First-principles data

ZnBeSi2N4 (Pc) / DFT-HSE06 / theoretical band gap 6.03 eV
BaPd2Hg2 (I4/mmm) / DFT-r2SCAN / volume 24.6 Å³ per atom
BaCa3La6Sc4Mg6Ge10H6 (P4mm) / DFT-r2SCAN / energy of formation -0.74 eV per atom
Ac2MgHfTe6 (P2_1/c), (010) surface plane / r2SCAN+rVV10 / surface energy 0.61 J/m²
Zr3Mo2Si3C (P6_3/mcm) / DFT-r2SCAN / density 6.77 g/cm³ / energy above competing phases 20 meV/atom / cohesive energy 6.35 eV/atom / states at Fermi level 0.50 per eV per atom
Al12O17 (P6_3/mmc) / DFT-r2SCAN / density 3.20 g/cm³ / energy above competing phases 128 meV/atom / cohesive energy 6.26 eV/atom
GaAl2Sb3 (Pmn2_1) / r2SCAN+rVV10 / energy of formation -0.23 eV per atom
Li2MgSnSe4 (P21) / r2SCAN+rVV10 / energy of formation -1.08 eV per atom